Computed values

Formula, Method, Remark, Activation energy in the easiest direction minus the bulk value [eV], "Lowest grain-boundary diffusion activation energy relative to bulk, including the segregation energy [eV]"
Cu GB diffusion in fcc Au (along the Σ7 (321)[1̄11] symmetric tilt GB), GGA-PBEsol, the same calculation in r2SCAN missed its lab check; may depend on the cell's width, -0.35, -0.49